Calculated properties

RhSi64 (P-43m); HSE06; max abs(m) in Rh atomic spheres: 0.43 μ_B
HgNiPaSe3 (P-1, triclinic); HSE06; max abs(m) in Ni atomic spheres: 0.95 μ_B
Cu2NiAsO6 (C2/c, monoclinic); HSE06; max abs(m) in Ni atomic spheres: 0.93 μ_B; max abs(m) in Cu atomic spheres: 0.74 μ_B
Rb3CuF7 (P4/mbm, tetragonal); HSE06; max abs(m) in Cu atomic spheres: 0.55 μ_B; max abs(m) in F atomic spheres: 0.13 μ_B